[EAM (force field)] Ni2Al5 in C2/m, (100) surface, 13.3 Å film: surface energy σ = 1.41 J/m^2
[PBEsol] cubic HfSrO₃ in Pm-3m: volume = 13.7 Å³/atom